According to r2SCAN+rVV10, a surface Hf atom (bonded to 6 O, and to N of the adsorbate; 1.8 Å below the adsorbate-free surface's top heavy atom; one of 2 alike) beside the adsorbed product of the step O-Hf(C5H5)(NMe2)2* + O3 → O-Hf(C5H5)(NMe2)(NMeCH2-OOOH)* (earlier: HfCp(NMe2)3 binds at O-H and loses NMe2 as HNMe2) on monoclinic HfO2(-111) hydroxylated to 2.3 bridged and 2.3 terminal OH groups/nm² (surface coverage 0.76 nm⁻²) (remark: the product may have lower forms) has a shortest bond length Hf-O of 2.09 Å, a longest bond length Hf-O of 2.25 Å and a bond length Hf-N (to the adsorbate) of 2.38 Å.